Calculated properties

r2SCAN+rVV10 predicts that a (1 2 1)-oriented surface of tetragonal La4Bi (space group I4/m, #87) has a work function of 3.18 eV.
DFT-PBE gives the (001) surface of SrRh2Ge2 (space group I4/mmm) a surface energy of 0.87 J/m².